{"formula": "trigonal Sc4AsTe3", "sg": "P-3m1, No. 164", "xc": "r²SCAN+rVV10", "crystal density [g/cm³]": 5.55, "energy relative to competing phases [meV atom⁻¹]": 10, "E_coh per atom [eV atom⁻¹]": 4.86, "Fermi-level density of states [per eV per atom]": 0.49}
{"formula": "orthorhombic ZnAlSbTe", "sg": "Pmm2, No. 25", "case": "carriers: holes, per-atom: 0.1", "xc": "DFT (r2SCAN)", "r2SCAN T_c for p-type doping of 0.1 holes per atom [K]": 0.2, "r2SCAN superconducting transition temperature from anisotropic theory with 0.1 holes per atom [K]": 0.2, "r2SCAN electron-phonon coupling constant λ at a doping of 0.1 holes per atom": 0.36, "logarithmic average frequency of the Eliashberg function α²F(ω) from r2SCAN with 0.1 doped holes per atom [meV]": 9.4}